We ran BLYP on a neutral Ag vacancy in AgCu4In in F-43m (24-atom cell) and found that its density of states within about 0.4 eV of the Fermi energy is 0.338 states/eV per atom.
When Ni substituting for Co in MgLa4Co in F-43m (1 in 4) is calculated with HSE06, the density of states within about 0.4 eV of the Fermi energy is 0.805 states/eV per atom.